Simulation summary

With GGA-PBEsol, we obtain for Ba substituting for La in lanthanum orthoantimonate (LaSbO4) in No. 15 (1 in 8) a substitution energy of 4.3 eV.